DFT results

## URuSb (P-62m), Pt substituting for Ru (next to 3 Sb and 6 U), 1 in 9
DFT-PBEsol results
substitutional energy: -0.34 eV

## CoPdAs₆ (C2/m)
DFT-PBEsol results
E_f: -0.27 eV atom⁻¹

## LaZrSi (P4/nmm), Hf_Zr defect, on 1 of 8 sublattice sites
DFT-r2SCAN results
DOS within ~0.4 eV of E_F: 1.073 states/eV per atom

## Mg5Y (R32), neutral Mg-on-Y antisite, 24-atom cell, Mg-rich
SevenNet-0 (machine-learned potential) results
E_form: -0.04 eV

## orthorhombic LaInO₃, Ga_In defect, on 1 of 8 sublattice sites
DFT-r2SCAN results
lattice constant a: 5.904 Å
b-axis lattice constant: 8.197 Å
c: 5.711 Å
⟨d⟩ from the doped site to its 6 NNs: 2.036 Å
volume change per atom: -1.821 %

## MgSnSi2O6 (R3), sheet, 1 layer
r2SCAN-L results
remark: doubtful: it includes the strain energy of another functional's geometry
E_f: -2.38 eV atom⁻¹

## MgHgGa2Al2S6Se2 (P1)
DFT (LDA) results
remark: doubtful: it includes the strain energy of another functional's geometry
enthalpy of mixing ΔH_mix from the P1 end members HgGaAlS₃Se and MgGaAlS₃Se: -0.448 meV/atom

## Bi₃InS₆ (P2₁/m), (010) slab, 4.0 Å thin film
DFT (LDA) results
remark: doubtful: it includes the strain energy of another functional's geometry
specific surface energy: 0.46 J m⁻²

## La2Ni3PtGe4 (P-4m2)
DFT-r2SCAN results
DOS within ~0.4 eV of E_F: 0.584 states/eV per atom

## IrPdGe (P4/nmm), Ru_Ir defect, on 1 of 8 sublattice sites
DFT-PBEsol results
DOS within ~0.4 eV of E_F: 0.720 states/eV per atom

## MoCu (P4/mmm)
DFT-r2SCAN results
DOS within ~0.4 eV of E_F: 0.658 states/eV per atom

## Ca₂MgCo₂ (C2/m)
DFT-r2SCAN results
remark: doubtful: it relaxed to a cell whose proportions differ from the given one's by over 8%
DOS within ~0.4 eV of E_F: 0.738 states/eV per atom
spin polarisation in the vicinity of the Fermi level: -29.01 %
G_H: 26.92 GPa
E_Hill: 67.58 GPa
largest atomic spin magnetic moment: 1.790 μB
ν_VRH: 0.255

## SnGe2Si4 (R3m), neutral Si vacancy (site 5 of 8), 42-atom cell, from the pure elements
r2SCAN+SOC results
remark: doubtful: it includes the strain energy of another functional's geometry
E_form: 1.50 eV

## MgSeO₄ (I-4)
OFR2 results
calculated max. energy gap near E_F: 4.043 eV
calculated energy gap between occupied and unoccupied states: 4.043 eV

## In₂SbTe (P4/mmm), (110) slab, 12.2 Å thin film
DFT-PBEsol results
work function Φ: 4.39 eV

## Sc₃In₂Al₃N₈ (R3m), Zr_Sc defect (site 3 of 3), 16.7% Zr substitution
DFT-PBEsol results
calculated energy gap between occupied and unoccupied states: 0.000 eV

## V3Ir (Fm-3m), (110) surface, 10.5 Å film
GAM results
work function Φ: 4.58 eV

## TaRhNi₄ (F-43m), neutral V_Rh defect, 24-atom supercell, referenced to the pure elements
DFT-HSE06 results
remark: doubtful: it includes the strain energy of another functional's geometry
E_form: 2.70 eV

## Cs2Zn2STe2 (C2/m)
r2SCAN+D4 results
volume: 33.7 Å³ per atom

## Ca₂CdBi₂ (Cmc2₁), (100) slab, 9.5 Å thin film
vdW-DF2 results
remark: doubtful: it includes the strain energy of another functional's geometry
specific surface energy: 0.61 J m⁻²

## Hf₃Ti₅C₂N₄ (P1)
DFT-HSE06 results
remark: doubtful: it includes the strain energy of another functional's geometry
E_f: -1.34 eV atom⁻¹

## InGa₂Al₂B₃P₈ (P2)
DFT-HSE06 results
remark: doubtful: it includes the strain energy of another functional's geometry
enthalpy of mixing ΔH_mix from the P222 end members Ga₃Al₂B₃P₈ and In₃Al₂B₃P₈: 4.475 meV/atom

## orthorhombic AgGaS₂, (010) slab, 7.9 Å thin film
DFT-HSE06 results
E_vac − E_VBM: 6.64 eV

## Hf2NbTi2C5 (R-3m)
MS-B86bl results
DOS within ~0.4 eV of E_F: 0.211 states/eV per atom